DFT results

HSE06 gives a (010) slab of Nb8Ge [Fmmm, orthorhombic] (9.7 Å film) a calculated VBM–CBM gap of 0.00 eV.

GGA-PBEsol gives NaLiCuF6 [P312, trigonal] a calculated VBM–CBM gap of 0.00 eV.

HSE06 gives Sc6As5Se [C2/m] a calculated VBM–CBM gap of 0.00 eV.

HSE06 predicts that a (001) slab of PbBiO2F [P21/m, monoclinic] (14.4 Å film) has a calculated VBM–CBM gap of 3.32 eV.

GGA-PBEsol predicts that a (110)-oriented film of IrCo2Al (about 7 Å thick, with Cu for the outermost Al) has a calculated VBM–CBM gap of 0.00 eV.

LDA gives LaAlTa2O8 [P2, monoclinic] a calculated VBM–CBM gap of 3.62 eV.

HSE03 predicts that a (010) slab of LaY2RhPd2Sn3 [Amm2, orthorhombic] (12.9 Å film) has a calculated VBM–CBM gap of 0.00 eV.

HSE06 predicts that PtSbTe [P213, cubic] has a calculated VBM–CBM gap of 0.00 eV.

HISS predicts that Ti4InGeC2 [P-6m2, hexagonal] has a calculated VBM–CBM gap of 0.00 eV.

r2SCAN+D3(BJ)-ATM predicts that K3InBr4 [I4/mmm] has a calculated VBM–CBM gap of 2.65 eV.

SCAN+rVV10 gives a (100) film of TiNb2Ga2 (about 14 Å thick (on the ordered crystal's own axes)) a calculated VBM–CBM gap of 0.00 eV.

GGA-PBEsol gives a (101)-oriented film of Co2PtNi2Al5 (about 8 Å thick (on the ordered crystal's own axes), with Cu for the outermost Al) a calculated VBM–CBM gap of 0.00 eV.

HSE06 predicts that a (010) slab of NbCo [Pnma, orthorhombic] (4.0 Å film) has a calculated VBM–CBM gap of 0.00 eV.

GAM predicts that TaNb4Ga3 [I4/mcm] has a calculated VBM–CBM gap of 0.00 eV.

HSE06 gives the (110) surface of Mg2Zr2Ti [I4/mmm] (8.5 Å film) a calculated VBM–CBM gap of 0.00 eV.

HSE06 predicts that Mo3PdSe8 [R-3, rhombohedral] has a calculated VBM–CBM gap of 0.00 eV.

r²SCAN predicts that Sr2Zn2HgAl [P-6m2] has a calculated VBM–CBM gap of 0.00 eV.

HSE06 gives CaHg2 [P6/mmm] a calculated VBM–CBM gap of 0.00 eV.

r2SCAN+rVV10 predicts that Ta6Nb5 [C2/m] has a calculated VBM–CBM gap of 0.00 eV.

HSE06 gives a (001) slab of LiVSi2O6 [C2/c, monoclinic] (7.4 Å film) (remark: doubtful) a calculated VBM–CBM gap of 0.51 eV.

HSE06 predicts that a (110) slab of Rh5Ni [P4/mmm, tetragonal] (7.5 Å film) has a calculated VBM–CBM gap of 0.00 eV.

HSE06 predicts that HfTiO4 [P4/nbm, tetragonal] has a calculated VBM–CBM gap of 4.63 eV. Measurements on HfTiO4 (orthorhombic, Pbcn) find an optical gap of 3.42 eV (film, annealed, indirect allowed transition, XPS Hf:Ti 0.38:0.62, optical absorption).

HSE06 predicts that HfPdCuIn [F-43m, cubic] has a calculated VBM–CBM gap of 0.00 eV.

HSE06 predicts that a (100) slab of Rb5ClI4 [Immm, orthorhombic] (10.0 Å film) has a calculated VBM–CBM gap of 4.44 eV.